formula & system & functional & remark & Ti 2p3/2 binding energy (referenced to the Fermi level, calibrated to one measured line) [eV] \\
\hline
bare TiSi2 (001) substrate (C54 phase) & surface Ti atom (bonded to 6 Si, and to O and N of the adsorbate; 0.1 Å above the adsorbate-free surface's top heavy atom) beside intact adsorbed NO, θ = 0.64 nm⁻² & r²SCAN ΔSCF on r²SCAN+rVV10 geometries & its lab check passed, but had no case like this; the thin slab distorts; the surface is metastable, as it has a lower form; its calibration, in a metal, may not carry over; at best metastable, as a reacted form is lower & 454.20 \\
bare TiN(100) & surface Ti atom (bonded to 5 N, and to F of the adsorbate; 0.1 Å below the adsorbate-free surface's top heavy atom) beside reacted hexafluoroacetylacetone (enol) (split into C5H2F5O2 (on Ti) and F (on Ti)), coverage 0.86 per nm² & RPBE ΔSCF on r²SCAN+rVV10 geometries & its lab check passed, but had no case like this; its calibration, in a metal, may not carry over; other products may be lower & 454.86 \\